Calculated properties

We ran LDA on a (101) slab of CuAl2-type chromium diantimonide (4.3 Å slab) and found that its highest spin moment of any atom is 3.548 μ_B. When As4S3Se3 (Cm) is calculated with PBEsol+D3(BJ), the computed band gap Eg is 0.74 eV. As measured, As4S3Se3 (amorphous) has an optical gap of 2.0 eV.